DFT results

With a collision-limit estimate on PBE0-D3(BJ), we obtain for the gas-phase reaction Si(CH2Ph)(OMe)3 → Si(OMe)3 + CH2Ph (remark: not checked against measurements) a maximum possible log10 k∞ at 200 °C, k∞ in s⁻¹ of -17.2, a maximum possible log10 k∞ at 300 °C, k∞ in s⁻¹ of -10.6 and a maximum possible log10 k∞ at 400 °C, k∞ in s⁻¹ of -6.0. Calculations on the hcp Ru (10-12)[1-210] symmetrical tilt grain boundary containing Mo (substituting for Ru, 1.46 solute atoms per nm²) with LAK + Landauer transport (remark: the same calculation in r2SCAN missed its lab check on pure metals' clean boundaries; may not be converged) yield a RA_doped − RA_clean of 0.002 fΩ m², a resistance-area product of 0.552 fΩ m², a mean reflection coefficient for electrons of 49.1 % and a Landauer conductance per unit area of 0.8900 ×10¹⁵ S/m². Calculations on an interstitial fluorine atom paired with an interstitial hydrogen atom in monoclinic HfO2 (P21/c) (charge 0, atom: F with 3 Hf at 2.11 to 2.46 Å and 6 O at 2.24 to 2.57 Å, part of the defect) with PBEsol ΔSCF on r²SCAN geometries (remark: such values missed their lab check, which had only other elements) yield a ΔE_B(F 1s) relative to F_O (q = +1) of -1.77 eV. With r²SCAN, we obtain for interstitial molecular N2 in amorphous indium gallium oxide (In:Ga = 1:1) (at a site beside a void where it rests at charge 0 as an N2 molecule, with N bonded to In at 2.60 Å, and N bonded to Ga at 2.28 Å, Fermi level at the conduction band minimum, against N2 gas) (remark: a learned potential made the glass; not checked against measurements; without dispersion; one site in one model) a formation energy in charge state 0 of 0.49 eV.